DFT results

We ran LDA on ordered Hf1.5Zr0.5NbN3 (P3m1, trigonal) (-1% biaxial strain parallel to (0001)) and found that its near-Fermi-level density of states (DOS, window half-width ≈ 0.4 eV) is 0.334 states/eV per atom. When Ti3VO8 (Cm, monoclinic) is calculated with LDA, the near-Fermi-level density of states (DOS, window half-width ≈ 0.4 eV) is 0.249 states/eV per atom, the spin polarization around the Fermi energy is 79.08 % and the largest local magnetic moment (spin contribution) is 0.860 μB. When Sb8Se3Te (P3m1) is calculated with PBE+D3(BJ) (remark: doubtful), the near-Fermi-level density of states (DOS, window half-width ≈ 0.4 eV) is 0.445 states/eV per atom. We ran AM05+SOC on ordered W0.5Mo0.5Al5 (P312, trigonal) and found that its near-Fermi-level density of states (DOS, window half-width ≈ 0.4 eV) is 0.198 states/eV per atom.